Computed values

r2SCAN+rVV10 gives the reaction Hf-O + H2 → Hf-H + H-O of one molecule with one Hf-O bond in vitreous Hf2Si2O5N2 (at one 1.96 Å bond picked for a low transition state, with the attacked Hf bonded to 4 O and 2 N, and the leaving O to 1 Si and 1 Hf at an angle of 131° to the bond, with the molecule beside it, before it reacts) (remark: a learned potential made the glass) a d(Hf–O) between the attacked and leaving atoms of 1.97 Å, an internuclear distance r between the target hafnium and the molecule's hydrogen atom that attacks it of 2.29 Å, a r(attacking H···transferred H) of 0.76 Å and an O(leaving)–H(transferred) distance of 2.18 Å.